N dangling bond (backed by three Ga) near the interface of Si₃N₄ on the polar faces of GaN, 1.0 Å into the GaN from interface 2, the N face, (000-1), of GaN against Si3N4, total charge +1, reaction: N-H + H on an anion → bare N + H2 by HISS (remark: one path at one site in one model; the bonds that change differ from those named; the H2 is bound to the site; a doubtful saddle; no saddle lies above both ends; more than one step, with one saddle converged; a lower spin state wasn't relaxed; not checked against measurements) → energy of the transition state relative to the neutral dangling bond alone, H2 in the gas and a hole at the valence edge of GaN -0.78 eV